Simulation summary

With DFT-PBEsol, we obtain for Ni substituting for Ru (next to 2 Al, 2 Rh, 4 Ru and 6 Ti) in Ti2Ru3RhAl2 (Pmm2) (1 in 12) a substitution energy of 0.38 eV.